[HSE06 hybrid DFT] HfZrGe2O8 (I-4, tetragonal): calculated E_gap = 5.73 eV
[r²SCAN+rVV10] MgAg2In (Fm-3m), on the lattice of MgAg2Cd: calculated E_gap = 0.00 eV